DFT results

Na7Sn2H (Cmcm, #63) by r²SCAN => density 2.65 g/cm³, cohesive energy 1.83 eV/atom, states at Fermi level 0.241 per eV per atom
Ba4SbTe2F7 (R3m) by HSE06+D3 => volume 23 Å³ per atom